Simulation summary

HSE06-D3(BJ)//r²SCAN+rVV10 run on amorphous HfO2 with 6.7 OH per nm², reaction O-H* + Si(nPr)Cl3 → O-Si(nPr)Cl2* + HCl (Si(nPr)Cl3 = trichloro(propyl)silane), 1.19 nm² cell (remark: r2SCAN+rVV10 missed its lab check on barriers; a higher saddle may lie on the way; includes a rearrangement of the surface; one patch of a glass that a learned potential made; other bonds change too; the saddle may be that of another motion) finished: ΔE‡ (from the adsorbed state) = 0.43 eV
RPBE//r²SCAN+rVV10 run on pristine Ru(0001), reaction C5H9O2* + H2 → tBuCOOH + H* at a full inhibitor layer of pivalic acid (bound by tBuCOOH → C5H9O2* + ½ H2; 3.8 per nm²), cell footprint 1.57 nm² (remark: r2SCAN+rVV10 missed its lab check on layers' densities and losses; a bond of the adsorbed molecule is much longer than in the gas) finished: ΔE‡ (from the adsorbed state) = 0.56 eV